ωB97X-D3(BJ) gives gaseous Si(O)MeCl⁻ (doublet, anion of: chloro(methyl)oxosilicon) a Hirshfeld atomic charge of Si of 0.11 e, a Hirshfeld atomic charge of O of -0.59 e, a q_Hirshfeld(CH₃) of -0.20 e, a Hirshfeld atomic charge of Cl of -0.32 e, a Si Hirshfeld spin population of 0.63 and an O Hirshfeld spin population of 0.16.
ωB97X-D3(BJ) predicts that gaseous SiF(OEt)⁻ (doublet, anion of: ethoxofluorosilicon) (remark: the ion is at best metastable) has a Hirshfeld atomic charge of Si of -0.31 e, a Hirshfeld atomic charge of F of -0.30 e, a Hirshfeld charge of the OEt ligand of -0.39 e, a Si Hirshfeld spin population of 0.82, a F Hirshfeld spin population of 0.06 and a Hirshfeld spin population on the ethoxy ligand of 0.12.
ωB97X-D3(BJ) predicts that gaseous SiMe(OEt)2 (name: diethoxo(methyl)silicon) has a Hirshfeld atomic charge of Si of 0.35 e, a q_Hirshfeld(CH₃) of -0.06 e, a Hirshfeld charge on each ethoxo ligand of -0.15 e, a Si Hirshfeld spin population of 0.70, a Hirshfeld spin population of the methyl group of 0.10 and a Hirshfeld spin population on each ethoxo ligand of 0.1.
ωB97X-D3(BJ) predicts that gaseous Si(vinyl)3⁺ (singlet, cation of: trivinylsilicon) has a Hirshfeld atomic charge of Si of 0.61 e and a Hirshfeld charge on each vinyl ligand of 0.13 e.
ωB97X-D3(BJ) predicts that gaseous SiHBrI (name: bromoiodosilyl radical) has a Hirshfeld atomic charge of Si of 0.20 e, a Hirshfeld atomic charge of H of -0.05 e, a Hirshfeld atomic charge of Br of -0.09 e, a Hirshfeld atomic charge of I of -0.05 e, a Si Hirshfeld spin population of 0.67 and a H Hirshfeld spin population of 0.07.
ωB97X-D3(BJ) predicts that gaseous SiBrI3⁺ (doublet, rearranged, cation of: bromotriiodosilane) has a Hirshfeld atomic charge of Si of 0.22 e, a Hirshfeld atomic charge of Br of 0.06 e, a minimum Hirshfeld charge on a single I atom of 0.14 e, a maximum Hirshfeld atomic charge q_max(I) of 0.29 e, a Si Hirshfeld spin population of 0.01 and a Br Hirshfeld spin population of 0.00.
ωB97X-D3(BJ) predicts that gaseous Si(NMe2)⁻ (triplet, anion of: (dimethylamido)silicon) (remark: a ground state's spin is unsure) has a Hirshfeld atomic charge of Si of -0.58 e, a NMe₂ fragment Hirshfeld charge of -0.42 e, a Si Hirshfeld spin population of 1.68 and a spin population (Hirshfeld) on N(CH3)2 of 0.32.
ωB97X-D3(BJ) predicts that gaseous Si(OH)(OtBu)⁺ (doublet, cation of: (tert-butoxo)(hydroxo)silicon) has a Hirshfeld atomic charge of Si of 0.77 e, a Hirshfeld charge on the OH ligand of 0.03 e, a total Hirshfeld charge of the OC(CH₃)₃ fragment of 0.20 e, a Si Hirshfeld spin population of 0.70, an unpaired spin population on the hydroxyl ligand from Hirshfeld analysis of 0.13 and a Hirshfeld spin population on the tert-butoxide ligand of 0.16.
ωB97X-D3(BJ) predicts that gaseous SiMe3(NHMe)⁺ (doublet, cation of: trimethyl(methylamino)silane) has a Hirshfeld atomic charge of Si of 0.48 e, a minimum Hirshfeld partial charge on any one CH3 ligand of 0.00 e, a maximum Hirshfeld charge on a single methyl ligand of 0.01 e, a Hirshfeld charge on the methylamido ligand of 0.50 e, a Si Hirshfeld spin population of 0.04 and a lowest spin population on any one methyl ligand from Hirshfeld analysis of 0.00.
ωB97X-D3(BJ) gives gaseous SiCpH (name: (cyclopentadienyl)hydridosilicon) a Hirshfeld atomic charge of Si of 0.16 e, a total Hirshfeld charge of the cyclopentadienyl group of -0.04 e and a net Hirshfeld charge on the single-atom hydrogen ligand of the central silicon of -0.12 e.
ωB97X-D3(BJ) predicts that gaseous Si(tBu)F2⁺ (singlet, cation of: (tert-butyl)difluorosilicon) has a Hirshfeld atomic charge of Si of 0.86 e, a Hirshfeld charge of the tBu ligand of 0.35 e and a Hirshfeld partial charge on each fluorine atom of -0.10 e.
ωB97X-D3(BJ) gives gaseous SiF2Br2⁺ (doublet, cation of: dibromodifluorosilane) a Hirshfeld atomic charge of Si of 0.60 e, a Hirshfeld partial charge on each fluorine atom of -0.11 e, a Hirshfeld partial charge on each bromine atom of 0.31 e, a Si Hirshfeld spin population of 0.01, a spin population (Hirshfeld) of each fluorine atom of 0.00 and a spin population (Hirshfeld) of each bromine atom of 0.50.
ωB97X-D3(BJ) predicts that gaseous Si(OtBu)3⁻ (singlet, anion of: tris(tert-butoxo)silicon) has a Hirshfeld atomic charge of Si of 0.07 e, a least positive Hirshfeld charge on one tert-butoxo ligand of -0.37 e and a most positive Hirshfeld charge on one tert-butoxo ligand of -0.35 e.
ωB97X-D3(BJ) gives gaseous SiH2(py) (name: dihydrido(pyridine)silicon) a Hirshfeld atomic charge of Si of -0.09 e, a Hirshfeld atomic charge of each terminal H bound to the Si centre of -0.12 e and a Hirshfeld charge on the pyridine ligand of 0.34 e.
ωB97X-D3(BJ) gives gaseous SiClBr2I (name: dibromochloroiodosilane) a Hirshfeld atomic charge of Si of 0.25 e, a Hirshfeld atomic charge of Cl of -0.09 e, a Hirshfeld partial charge on each bromine atom of -0.07 e and a Hirshfeld atomic charge of I of -0.03 e.
ωB97X-D3(BJ) predicts that gaseous SiH2I2⁺ (doublet, rearranged, cation of: diiodosilane) has a Hirshfeld atomic charge of Si of 0.39 e, a Hirshfeld partial charge on each hydrogen atom of 0.00 e, a Hirshfeld partial charge on each iodine atom of 0.31 e, a Si Hirshfeld spin population of 0.01, a spin population (Hirshfeld) of each hydrogen atom of 0.00 and a spin population (Hirshfeld) of each iodine atom of 0.50.
ωB97X-D3(BJ) predicts that gaseous SiMe3(NEt2) (name: (diethylamino)trimethylsilane) has a Hirshfeld atomic charge of Si of 0.41 e, a minimum Hirshfeld partial charge on any one CH3 ligand of -0.11 e, a maximum Hirshfeld charge on a single methyl ligand of -0.09 e and a total Hirshfeld charge of the N(C2H5)2 fragment of -0.10 e.
ωB97X-D3(BJ) predicts that gaseous SiMe(OMe)2⁻ (singlet, anion of: dimethoxo(methyl)silicon) has a Hirshfeld atomic charge of Si of -0.05 e, a q_Hirshfeld(CH₃) of -0.27 e and a Hirshfeld q(OMe) per ligand of -0.34 e.
ωB97X-D3(BJ) gives gaseous SiF(OMe)3 (name: fluorotrimethoxysilane) a Hirshfeld atomic charge of Si of 0.57 e, a Hirshfeld atomic charge of F of -0.21 e and a Hirshfeld q(OMe) per ligand of -0.12 e.
ωB97X-D3(BJ) predicts that gaseous SiF2BrI (name: bromodifluoroiodosilane) has a Hirshfeld atomic charge of Si of 0.42 e, a Hirshfeld partial charge on each fluorine atom of -0.18 e, a Hirshfeld atomic charge of Br of -0.05 e and a Hirshfeld atomic charge of I of -0.01 e.
ωB97X-D3(BJ) gives gaseous SiF2(OH)⁻ (singlet, anion of: difluoro(hydroxo)silicon) a Hirshfeld atomic charge of Si of -0.07 e, a Hirshfeld partial charge on each fluorine atom of -0.32 e and a Hirshfeld charge on the OH ligand of -0.29 e.
ωB97X-D3(BJ) predicts that gaseous Si(O)Me2 (name: dimethyloxosilicon) has a Hirshfeld atomic charge of Si of 0.54 e, a Hirshfeld atomic charge of O of -0.49 e and a net Hirshfeld charge of each methyl (CH3) ligand of -0.03 e.
ωB97X-D3(BJ) gives gaseous SiFClI⁺ (singlet, cation of: chlorofluoroiodosilyl radical) a Hirshfeld atomic charge of Si of 0.65 e, a Hirshfeld atomic charge of F of -0.10 e, a Hirshfeld atomic charge of Cl of 0.12 e and a Hirshfeld atomic charge of I of 0.33 e.
ωB97X-D3(BJ) gives gaseous Si(NCO)2 (name: bis(isocyanato)silicon) a Hirshfeld atomic charge of Si of 0.38 e and a Hirshfeld charge on each isocyanato ligand of -0.19 e.
ωB97X-D3(BJ) gives gaseous SiF3(NHtBu)⁺ (doublet, cation of: (tert-butylamino)trifluorosilane) a Hirshfeld atomic charge of Si of 0.72 e, a Hirshfeld partial charge on each fluorine atom of -0.14 e, a Hirshfeld charge on the tert-butylamido ligand of 0.69 e, a Si Hirshfeld spin population of 0.05, a spin population (Hirshfeld) of each fluorine atom of 0.00 and a Hirshfeld spin population on the tert-butylamido ligand of 0.93.
ωB97X-D3(BJ) predicts that gaseous Si(OH)(OMe)2⁻ (singlet, anion of: hydroxodimethoxosilicon) has a Hirshfeld atomic charge of Si of -0.02 e, a Hirshfeld charge on the OH ligand of -0.28 e and a Hirshfeld q(OMe) per ligand of -0.35 e.
ωB97X-D3(BJ) gives gaseous SiH3(StBu) (name: (tert-butanethiolato)silane) a Hirshfeld atomic charge of Si of 0.27 e, a Hirshfeld atomic charge of each terminal H bound to the Si centre of -0.07 e and a Hirshfeld charge on the tert-butanethiolato ligand of -0.04 e.
ωB97X-D3(BJ) predicts that gaseous Si(tBu)F3⁻ (doublet, anion of: (tert-butyl)trifluorosilane) (remark: the ion is at best metastable) has a Hirshfeld atomic charge of Si of 0.19 e, a Hirshfeld charge of the tBu ligand of -0.33 e, a minimum Hirshfeld charge on a single F atom of -0.30 e, a maximum Hirshfeld atomic charge q_max(F) of -0.27 e, a Si Hirshfeld spin population of 0.67 and a Hirshfeld spin population on the tert-butyl ligand of 0.10.
ωB97X-D3(BJ) predicts that gaseous SiH(OH)2⁻ (singlet, anion of: hydridodihydroxosilicon) has a Hirshfeld atomic charge of Si of -0.21 e, a net Hirshfeld charge on the single-atom hydrogen ligand of the central silicon of -0.18 e, a Hirshfeld charge of the least positive hydroxo (OH) ligand of -0.31 e and a highest charge on one hydroxyl ligand from Hirshfeld population analysis of -0.30 e.
ωB97X-D3(BJ) gives gaseous SiCl2(SMe2) (name: dichloro(dimethyl sulfide)silicon) a Hirshfeld atomic charge of Si of 0.09 e, a Hirshfeld partial charge on each chlorine atom of -0.20 e and a Hirshfeld charge on the dimethyl sulfide ligand of 0.30 e.
ωB97X-D3(BJ) gives gaseous SiPhF2⁻ (singlet, anion of: difluoro(phenyl)silicon) a Hirshfeld atomic charge of Si of -0.04 e, a Hirshfeld charge on the phenyl ligand of -0.39 e and a Hirshfeld partial charge on each fluorine atom of -0.29 e.
ωB97X-D3(BJ) gives gaseous SiMe2(NHtBu)⁺ (singlet, cation of: (tert-butylamido)dimethylsilicon) a Hirshfeld atomic charge of Si of 0.65 e, a net Hirshfeld charge of each methyl (CH3) ligand of 0.07 e and a Hirshfeld charge on the tert-butylamido ligand of 0.20 e.